First-principles data

compound, case, functional, mean length of its Si-Si bonds to the surface (before the kick) [Å], Si-Br bond length within the group (before the kick) [Å], total Bader charge of the group (before the kick) [e]
pristine Si(100) in the p(2×2) buckled-dimer reconstruction after an uptake of 6.8 Br atoms nm⁻², "recoil ejection of SiBr from the surface, whole SiBr group kicked along the outward surface normal, 3 Si–Si bonds to the surface, group's Si atom 2.10 Å below the topmost atom, 1.18 nm² cell, 0 K", DFT (r2SCAN), 2.37, 2.22, -0.06